Calculated properties

PBEsol run on cubic perovskite BaMoO3 in Pm-3m finished: density of states within about 0.4 eV of the Fermi level = 0.366 states/eV per atom